Computed values

Crystal & Case & Functional & Remark & C_Q(¹⁷O) [MHz] & Quadrupolar asymmetry parameter η_Q \\
\hline
a-InGaZnO4 (low density, 5.53 g/cc) & O atom (bonded to 2 In and 2 Ga; 2.85 Å from the defect) at an O vacancy holding one H (charge +1; as H on metal; the missing O was bonded to 2 In and 1 Zn; nearest metals In at 2.1 Å, In at 2.1 Å, Zn at 2.7 Å, Zn at 3.6 Å and Zn at 3.6 Å) & DFT (r2SCAN) & such values missed their lab check; a learned potential made the glass; the sign means little, as η is near 1 & 2.48 & 1 \\